As measured, bulk Co3Si (phase not stated) has a band gap of 0 eV (metallic, no gap). HSE predicts that Co₃Si(001) surface (space group Cmcm, no. 63) (t_film = 3.6 Å) has a calculated band-gap energy of 0.00 eV. HSEsol gives a (001)-oriented film of Cu₂Pt (thickness ≈ 11 Å, Fe substituted for the outermost Cu) a calculated band-gap energy of 0.00 eV. HSEsol predicts that ReSeTe (space group P1̄, no. 2) has a calculated band-gap energy of 1.17 eV. HSE12s gives AlInZr₂(100) surface (space group I4̄m2, no. 119) (t_film = 6.2 Å) a calculated band-gap energy of 0.00 eV. HSE predicts that CsI₅Tl₄(010) surface (space group Immm, no. 71) (t_film = 10.6 Å) has a calculated band-gap energy of 3.41 eV. Measurements on GeSe2 (amorphous) find an optical gap of 2.2 eV (optical absorption). r²SCAN predicts that GeSe₂ (space group P4₁2₁2, no. 92) has a calculated band-gap energy of 1.36 eV. GGA-PBEsol gives the (11-20) surface of BeZn2Te3 (space group P3m1) (4.2 Å film) a calculated band-gap energy of 2.48 eV. HSEsol+SOC predicts that IrRh₃ (space group Pmmm, no. 47) has a calculated band-gap energy of 0.00 eV. DFT-LDA gives H₂LiN (space group C2/c, no. 15) a calculated band-gap energy of 2.41 eV. GGA-PBEsol predicts that In₂NiSc₂Sn₄(110) surface (space group Cmmm, no. 65) (t_film = 12.4 Å) has a calculated band-gap energy of 0.00 eV. HSE gives Cd₂PbSrTe₄ (space group P2/m, no. 10) a calculated band-gap energy of 0.41 eV. HSE predicts that Mo₃W₂(110) surface (space group I4/mmm, no. 139) (t_film = 4.4 Å) has a calculated band-gap energy of 0.00 eV. HSE predicts that AlNiRh₂(110) surface (space group Fm3̄m, no. 225) (t_film = 10.4 Å) has a calculated band-gap energy of 0.00 eV. r²SCAN gives AuCa₄Zn(101) surface (space group P4/mmm, no. 123) (t_film = 10.5 Å) a calculated band-gap energy of 0.00 eV. HSE gives Cd₃MgTe₄(010) surface (space group Cm, no. 8) (t_film = 6.9 Å) a calculated band-gap energy of 2.76 eV. HISS predicts that a (001)-oriented film of InPtSr (~14 Å thick, indexed on the ordered crystal's axes, outermost Pt replaced by Ni) has a calculated band-gap energy of 0.00 eV. DD-PBE0 predicts that BrCl₅CsInPb (space group P1, no. 1) has a calculated band-gap energy of 5.62 eV. HSE predicts that AlMn₅(100) surface (space group Cmmm, no. 65) (t_film = 3.9 Å) has a calculated band-gap energy of 0.00 eV. HSE gives CoSc₅(110) surface (space group C2/m, no. 12) (t_film = 12.4 Å) a calculated band-gap energy of 0.00 eV. PBEsol+SOC predicts that OPrSbZn(101) surface (space group P4/nmm, no. 129) (t_film = 3.7 Å) has a calculated band-gap energy of 0.00 eV. GAM predicts that O₄WZn(010) surface (space group P2₁/c, no. 14) (t_film = 4.7 Å) (remark: doubtful: the cells may differ in a second way, such as a distortion that only some of them made, so their differences needn't come from the stated change) has a calculated band-gap energy of 3.00 eV. HSE predicts that Ba₆Mo₃O₁₈W (space group R3, no. 146) has a calculated band-gap energy of 4.42 eV. SOGGA gives CrTa₃W₄ (space group P4/mmm, no. 123) a calculated band-gap energy of 0.00 eV. HSE12 gives Sc₄Zn(101) surface (space group I4/mmm, no. 139) (t_film = 9.6 Å) a calculated band-gap energy of 0.00 eV.